rutile SnO2 (space group P42/mnm), Zn on Sn's site, net spin 2 μB at charge 0 and 1 μB at charge -1
functional: HSE06 + one-dimensional multiphonon theory
remark: the same atoms are lower as another defect; the carrier changes its orbital on the way; from an extrapolated curve; near or past the s-wave limit, so it only shows fast capture; such values missed their lab check badly, and real capture can be far faster
direct multiphonon hole capture cross-section at 300 K, charge state -1: 2.7e-13 cm²
direct multiphonon hole capture cross-section at 150 K, charge state -1: 6.3e-13 cm²
direct multiphonon hole capture cross-section at 450 K, charge state -1: 1.6e-13 cm²
nonradiative hole capture coefficient at 300 K, direct multiphonon emission, for a centre initially in charge state -1: 2.7e-06 cm³/s
activation energy of the hole capture cross section near 300 K for charge state -1: -0.03 eV

4H-SiC, vacancy–sulfur complex (V_C–S_C), first defect on the hexagonal (h) and second on the cubic (k) C site, net magnetic moment 0 μB when the charge is +2 and 1 μB when it is +1
functional: DD-r2SCAN + one-dimensional multiphonon theory with HSE06 coupling
remark: such values missed their lab check badly, and real capture can be far faster
direct multiphonon hole capture cross-section at 300 K, charge state +1: 9.8e-21 cm²

low quartz (SiO2), fluorine–carbon complex (F_O–C_Si), total magnetization (μB): 0 for q = +1, 1 for q = 0, metastable minimum for q = 0
functional: r2SCAN + one-dimensional multiphonon theory with HSE06 coupling
remark: the carrier changes its orbital on the way; from an extrapolated curve; other routes probably dominate; near or past the s-wave limit, so it only shows fast capture; such values missed their lab check badly, and real capture can be far faster
electron capture cross-section σ_n at 300 K via direct multiphonon emission, defect charge q = +1 before capture: 1.1e-13 cm²

wurtzite GaN (space group P63mc), Fe on Ga's site next to interstitial N, net spin 4 μB at charge +2 and 3 μB at charge +1
functional: HSE06 + one-dimensional multiphonon theory
remark: may be a broken-symmetry spin state; other routes probably dominate; such values missed their lab check badly, and real capture can be far faster
direct multiphonon hole capture cross-section at 300 K, charge state +1: 1.8e-20 cm²
direct multiphonon hole capture cross-section at 150 K, charge state +1: 5.6e-22 cm²
direct multiphonon hole capture cross-section at 450 K, charge state +1: 9.5e-20 cm²
nonradiative hole capture coefficient at 300 K, direct multiphonon emission, for a centre initially in charge state +1: 1.8e-13 cm³/s
activation energy of the hole capture cross section near 300 K for charge state +1: 0.12 eV

wurtzite AlN (space group P63mc), Al on N's site, net spin 1 μB at charge -1 and 0 μB at charge -2
functional: r2SCAN + one-dimensional multiphonon theory with HSE06 coupling
remark: other routes probably dominate; depends on where the coupling is taken; such values missed their lab check badly, and real capture can be far faster
electron capture cross-section σ_n at 300 K via direct multiphonon emission, defect charge q = -1 before capture: 1.6e-20 cm²

sinoite (Si2N2O), titanium substitutional on silicon, total magnetization (μB): 2 for q = -2, 1 for q = -3, metastable minimum for q = -2
functional: r2SCAN + one-dimensional multiphonon theory with HSE06 coupling
remark: one charge is never the lowest (negative U); a lower electronic state was found; the repulsion is overstated; such values missed their lab check badly, and real capture can be far faster
electron capture cross-section σ_n at 300 K via direct multiphonon emission, defect charge q = -2 before capture: 7.2e-23 cm²

alpha-Al2O3 (space group R-3c, No. 167), hydrogen–silicon complex (H_i–Si_Al), total magnetization (μB): 1 for q = -1, 0 for q = -2, metastable minimum for q = -1
functional: r2SCAN + one-dimensional multiphonon theory with HSE06 coupling
remark: it has rearranged away from the named sites; such values missed their lab check badly, and real capture can be far faster
electron capture cross-section σ_n at 300 K via direct multiphonon emission, defect charge q = -1 before capture: 1.8e-16 cm²